Simulation summary

the Ti(PO4)(OH)3(H2O)²⁻ ion in water solution (distorted octahedral, singlet, ligand bound by 2 phosphoryl O; ligand, in any protonation state: phosphate) was studied in ωB97M-V/SMD//B3LYP-D4 with no outer waters, where its lowest Wiberg bond order from Ti to the ligand's phosphoryl O equals 0.48, its highest Wiberg bond order from Ti to the ligand's phosphoryl O equals 0.59, its lowest Wiberg bond order from Ti to hydroxide equals 0.86, its highest Wiberg bond order from Ti to hydroxide equals 0.92 and its Wiberg bond order from Ti to water equals 0.18.